Formula, Symmetry, System, Functional, Result
IrB, -, "(100) film, about 8 Å thick, with Co for the outermost Ir", DFT-r2SCAN, density of states within about 0.2 eV of the Fermi level 0.474 states/eV per atom; spin polarisation near the Fermi level -16.39 %; largest spin moment on one atom 1.242 μB
Mo1 N4 Sc3, P2/c, "(010) surface, 12.4 Å slab", PET-OMAD-S (machine-learned potential), surface energy 2.6 J/m²
As4 Ca3 Zn2, C2/m, "(010) surface, 8.2 Å slab", DFT-r2SCAN, ionization potential 3.6 eV
B1 Ge1 Na1 O4, I-4, -, DFT-r2SCAN, mean electron effective mass 0.51 electron masses
BaHAt, P4/nmm, "(100) surface, 7.1 Å film", DFT-PBEsol, surface energy 0.4 J/m²
Ca3 N6 Y1 Zr2, -, "(010) thin film, ~10 Å slab cut parallel to {11-20} of the hexagonal parent structure, with Mg occupying the outermost Ca sites", DFT-PBEsol, work function 4.7 eV
ordered LaIn0.5Ga0.5, Fm-3m, "(110) surface, 8.1 Å slab", v2-sregTM, calculated band gap 0.0 eV
Ce1 Ru1 Sn1, C2/m, "(001) surface, 14.4 Å slab", SevenNet-l3i5 (machine-learned potential), surface energy 0.9 J/m²